First-principles data

r2SCAN+rVV10 gives the reaction HfCp(NMe2)3 → C11H22HfN3* + H* (by C-H scission; HfCp(NMe2)3 = (cyclopentadienyl)tris(dimethylamido)hafnium) at a full inhibitor layer of (dimethylamino)dimethyl(octyl)silane (bound by SiMe2(nOct)(NMe2) → SiC12H28N* + ½ H2; 1.9 per nm²), less one molecule per cell, on bare ruthenium(0001) (1.57 nm² supercell) (remark: the reference layer relaxed to a lower form) a q_Bader of the reacting Ru atom at the transition state of 0.06 e, a q_Bader of the reacting C atom at the transition state of 0.26 e and a q_Bader of the reacting H atom at the transition state of -0.10 e.